Calculated properties

AcHO2 (P21/m) by GGA-PBEsol → computed min. direct gap 3.389 eV
(11-20)-oriented Co2MoSi3 surface (R3m, #160), 5.7 Å thick film by HSEsol → computed min. direct gap 0.276 eV